DFT results

Q: What does MS2 give for tetragonal CaAu4ZnIn (I-4m2)?
A: The energy of formation is -0.42 eV/atom.

Q: What does r2SCAN give for triclinic Li29Zn2O(CN2)15(NH2) (P1)?
A: The energy of formation is -0.72 eV/atom.

Q: What does r2SCAN give for Li21Pd16H21 (Pmmm)?
A: The energy of formation is -0.40 eV/atom.

Task: estimate the r²SCANh result for monoclinic Cd2Zn2AsPI2 (Pc).
Answer: energy of formation -0.45 eV/atom

Task: estimate the r2SCAN result for NdNi2Si2 (I4/mmm).
Answer: energy of formation -0.82 eV/atom

Task: estimate the r2SCAN result for monoclinic Mg8FeGa8Al7O32 (C2).
Answer: energy of formation -2.76 eV/atom

Task: estimate the r²SCAN+rVV10 result for monoclinic Ga12SbAs4P7 (Cm).
Answer: energy of formation -0.43 eV/atom

Task: estimate the r²SCAN+rVV10 result for hexagonal NaTb2Mg2Nb3B12 (P-6m2).
Answer: energy of formation -0.62 eV/atom

Task: estimate the r2SCAN result for cubic CaRhH3 (Pm-3m).
Answer: energy of formation -0.65 eV/atom

Q: What does r2SCAN give for cubic Cd4Be3Si3O12Se (P-43n)?
A: The energy of formation is -2.41 eV/atom.

Task: estimate the r2SCAN result for monoclinic PrSc7Hf8N16 (C2/m).
Answer: energy of formation -2.03 eV/atom

Task: estimate the r2SCAN result for orthorhombic ScGe4 (Cmcm) (NSP calculation).
Answer: energy of formation -0.19 eV/atom

Q: What does r2SCAN give for orthorhombic YAsS (Pnma)?
A: The energy of formation is -1.80 eV/atom.

Q: What does HSE06 give for orthorhombic Be3SeS2 (Pmn21)?
A: The energy of formation is -1.10 eV/atom.

Q: What does r²SCAN+rVV10 give for monoclinic SbS (C2/c)?
A: The energy of formation is -0.24 eV/atom.

Q: What does r2SCAN give for cubic Tb6ThSe8 (Fm-3m)?
A: The energy of formation is -2.06 eV/atom.

Q: What does r²SCAN+rVV10 give for monoclinic Ba10In12OSe9 (Cm)?
A: The energy of formation is -1.42 eV/atom.

Task: estimate the r2SCAN result for monoclinic Nb11WB12O (Pm) (NSP calculation).
Answer: energy of formation -0.77 eV/atom

Task: estimate the r²SCAN+rVV10 result for AlIrCl6 (C2).
Answer: energy of formation -1.32 eV/atom

Task: estimate the r2SCAN result for Dy2Ni2Sn (Immm).
Answer: energy of formation -0.61 eV/atom

Q: What does r2SCAN give for tetragonal SrRu2P2 (I4/mmm)?
A: The energy of formation is -1.04 eV/atom.

Task: estimate the r2SCAN result for Ti4V2Ga2Ge4C3 (C2/c).
Answer: energy of formation -0.59 eV/atom

Q: What does r2SCAN give for trigonal Ti3Ge2C2 (P-3m1)?
A: The energy of formation is -0.76 eV/atom.

Q: What does r2SCAN give for monoclinic MgZn2O3 (P21/c)?
A: The energy of formation is -2.02 eV/atom.

Q: What does r2SCAN give for ScAlF6 (Fm-3m)?
A: The energy of formation is -4.07 eV/atom.

Q: What does r2SCAN give for trigonal Sc2TaC2Br (P-3m1)?
A: The energy of formation is -1.05 eV/atom.

Task: estimate the r²SCAN+rVV10 result for tetragonal Na8Ag3Cd (P422).
Answer: energy of formation 0.01 eV/atom

Task: estimate the PBEsol result for tetragonal Ta2WAu (P4/nmm).
Answer: energy of formation -0.13 eV/atom

Task: estimate the r2SCAN result for zinc orthosilicate-IV.
Answer: energy of formation -2.22 eV/atom
In experiments on Zn2SiO4 (R-3), the formation enthalpy is -391.3 kcal/mol (298 K).

Q: What does r²SCAN+rVV10 give for tetragonal Sr2BeSb2 (P42/mcm)?
A: The energy of formation is -0.88 eV/atom.

Q: What does r2SCAN give for hexagonal NdIrIn (P-62m)?
A: The energy of formation is -0.75 eV/atom.

Task: estimate the r2SCAN result for MnSb2O6 (P42/mnm).
Answer: energy of formation -1.68 eV/atom